Calculated properties

Crystal; Space group; Method; Remark; Specific surface energy [J m⁻²]
Nb4AuNaBr4F24 (1-11) surface; P-1, #2; r2SCAN+rVV10; perhaps lowered by a distortion; 0.23